Simulation summary

| Compound | Symmetry | System | Theory | Result |
|---|---|---|---|---|
| W2HfTiSi2Ge6 | C2 | - | PET-OMat-S (machine-learned potential) | volume 15.7 Å³ per atom |
| MgLa2PtO6 | P21/c | (010) facet, 5.6 Å thick layer | HSE | ionisation energy 6.10 eV |
| Ga4AlP5 | R3m | - | HSEsol | theoretical direct gap E_g,dir 2.613 eV |
| ordered Ba2As0.5P0.5 | P4/mmm | - | MACE-MPA-0 (machine-learned potential) | K_0 28 GPa |